formula  system  method  remark  result
surface reaction C5H4(C2H5)* → cyclo[C(CHCH3)CHCHCHCH]* + H* on the (0001) facet of Ru  -  rev-vdW-DF2  not checked against measurements  reaction energy at infinite separation of the adsorbed species -0.63 eV
the reaction SiI* + H* → HI* + Si* on Mo(321)  -  r2SCAN+rVV10//rev-vdW-DF2  not checked against measurements  reaction energy at infinite separation of the adsorbed species 0.28 eV
the reaction C2H6* → C2H5* + H* on Si-terminated NbSi2(10-12)  -  RPBE//rev-vdW-DF2  not checked against measurements  reaction energy at infinite separation of the adsorbed species -0.01 eV
NH2/NH-terminated amorphous Si3N4 (4.3 NH2/nm², 4.3 NH/nm²)  reaction N-H* + MoO2Cl2 → N-MoO2Cl* + HCl at a full inhibitor layer of trichloro(propyl)silane (bound by Si(nPr)Cl3 + H* → SiC3H7Cl2* + HCl; 2.6 per nm²), supercell area of 1.16 nm²  r2SCAN+rVV10  not checked against measurements; its edge-sharing tetrahedra may be unusually reactive; one patch of a glass that a learned potential made; the slab has a lower form  net reaction energy with reactants and products at infinite separation 0.57 eV
dissociation step CH2CH(a) → CH2(a) + CH(a) on the Si-terminated C49-TiSi2(021) slab (bulk cell with a < c < b)  -  rev-vdW-DF2  not checked against measurements  reaction energy at infinite separation of the adsorbed species -0.27 eV
the reaction SiI* → I* + Si* on Ru/Si-terminated CsCl-type RuSi(110)  -  rev-vdW-DF2  not checked against measurements  reaction energy at infinite separation of the adsorbed species -0.08 eV
adsorbate-free W(110)  reaction B2H6 → H* + B2H5* (dissociative adsorption), surface supercell of 1.13 nm²  r2SCAN+rVV10  not checked against measurements; other bonds change too  E(product) − E(separated reactants) -2.39 eV
amorphous SiO2 with 4.1 OH/nm²  reaction [C2H3O2]* + Zr(NMe2)4 → NMe2* + [C2H3O2]Zr(NMe2)3 (Zr(NMe2)4 = tetrakis(dimethylamido)zirconium) at a full inhibitor layer of acetic acid (bound by AcOH + OH* → C2H3O2* + H2O; 3.4 per nm²), less one molecule per cell,, supercell area of 1.45 nm²  r2SCAN+rVV10  not checked against measurements; one patch of a glass that a learned potential made; the slab has a lower form  reaction energy to the adsorbed products, relative to the separated reactants -1.06 eV; net reaction energy with reactants and products at infinite separation -0.70 eV
the reaction RhCl(CO)* → RhCl* + CO* on Rh(111) precovered with 4.0 I per nm²  1.01 nm² cell  RPBE//rev-vdW-DF2  this method puts whole depositions too far uphill  reaction energy at infinite separation of the adsorbed species 0.16 eV
SiClN(C(CH3)(NCH3))(CH3)* → SiN(C(CH3)(NCH3))(CH3)* + Cl* on the Ni/Si-terminated NiSi(111) surface  -  RPBE//rev-vdW-DF2  not checked against measurements  reaction energy at infinite separation of the adsorbed species -1.31 eV
CH3NCH2* dissociation to CH3NCH* and H* on Mo/Si-terminated t-MoSi2(110)  -  r2SCAN+rVV10//rev-vdW-DF2  not checked against measurements  reaction energy at infinite separation of the adsorbed species -0.01 eV
hydrogenated amorphous carbon with 36 atomic percent hydrogen (simulated as C96H54)  reaction C=C + H2O → C(OH)-CH of one molecule with one C=C bond, at one 1.33 Å bond picked as typical, with the attacked C bonded to 3 C, and the double bond's other C to 3 C at angles of 108° and 125° to the bond  PBE0-D3(BJ) on r2SCAN+rVV10 geometries  the same calculation in r2SCAN+rVV10 missed its lab check on reaction energies; the glass is a bond-switching model  overall reaction energy from the free gas molecule and guest-free glass to the product (negative if downhill) 0.57 eV
Cu(111) with 1.1 F/nm² on the terrace  etch step *CuF + *F → CuF2(g) (the Cu is an adatom, and takes F from the terrace), cell area 0.88 nm²  RPBE//r2SCAN+rVV10  not checked against measurements; the open-shell product is less sure  ΔE to the separated products 1.44 eV; energy change on desorption of the gaseous product 1.88 eV
the reaction C2H5* → CH3CH* + H* on Al/Sc-terminated Al3Sc(111)  -  optB88-vdW//rev-vdW-DF2  not checked against measurements  reaction energy at infinite separation of the adsorbed species -0.37 eV
elementary step MoF6* + SiI3* → MoF5* + SiFI3* on Si-terminated Mo3Si(110)  -  optB88-vdW//rev-vdW-DF2  this method puts whole depositions too far uphill  reaction energy at infinite separation of the adsorbed species -1.08 eV
hydroxylated monoclinic ZrO2(-111), with 4.5 bridging OH per nm²  reaction [C4H8O]H* + Ru(EtCp)2 → [C4H8O]Ru(EtCp)* + EtCpH (Ru(EtCp)2 = bis(ethylcyclopentadienyl)ruthenium) at a full inhibitor layer of butanal (bound by butanal + H* → C4H9O*; 3.0 per nm²), 1.33 nm² cell  HSE06-D3(BJ)//r2SCAN+rVV10  not checked against measurements  reaction energy to the adsorbed products, relative to the separated reactants 1.27 eV
the reaction HCN* → CN* + H* on Al/Ir-terminated IrAl(110)  -  rev-vdW-DF2  not checked against measurements  reaction energy at infinite separation of the adsorbed species -0.41 eV
amorphous HfO2 with 6.7 OH/nm²  reaction O-H* + AlMe2(OiPr) → O-AlMe(OiPr)* + CH4 (AlMe2(OiPr) = isopropoxodimethylaluminium), supercell area of 1.19 nm²  HSE06-D3(BJ)//r2SCAN+rVV10  not checked against measurements; one patch of a glass that a learned potential made  reaction energy to the adsorbed products, relative to the separated reactants -3.53 eV; net reaction energy with reactants and products at infinite separation -3.22 eV; annealed-surface reaction energy, separated reactants to separated products -3.58 eV; gaseous product desorption energy 0.31 eV
surface dissociation step SiFI2* + * → SiFI* + I* on Co/Si-terminated CoSi(100)  -  optB88-vdW//rev-vdW-DF2  not checked against measurements  reaction energy at infinite separation of the adsorbed species 0.13 eV
AlBrCl2* dissociation to AlBrCl* + Cl* on the (110) face of the γ phase of TiAl, Al-terminated  -  r2SCAN+rVV10//rev-vdW-DF2  this method puts whole depositions too far uphill; the slab's lower magnetic state isn't used  reaction energy at infinite separation of the adsorbed species 0.18 eV
dissociation of adsorbed SiH2F2 into SiH2F* and F* on Si-terminated t-WSi2(112) (tetragonal)  -  r2SCAN+rVV10//rev-vdW-DF2  not checked against measurements  reaction energy at infinite separation of the adsorbed species -1.12 eV
hydrogenated amorphous silicon carbonitride (a-SiCN:H, 39 at.% H, Si36N22C28H54 cell)  reaction Si-C + HBr → Si-Br + H-C of one molecule with one Si-C bond, lowest identified by screening such bonds  rev-vdW-DF2 on r2SCAN+rVV10 geometries  the same calculation in r2SCAN+rVV10 missed its lab check on reaction energies; the glass is a bond-switching model  overall reaction energy from the free gas molecule and guest-free glass to the product (negative if downhill) -1.43 eV
reaction cyclo[CH(SiCl3)CHCHCHCH]* → (Cp)* + SiCl3* on Si-terminated NiSi2(111)  -  rev-vdW-DF2  not checked against measurements  reaction energy at infinite separation of the adsorbed species -0.08 eV
reaction CH3CH2CH2C* → CH3CH2CHC* + H* on Si-terminated ZrSi2(021) (axes c < a < b)  -  rev-vdW-DF2  not checked against measurements  reaction energy at infinite separation of the adsorbed species 0.07 eV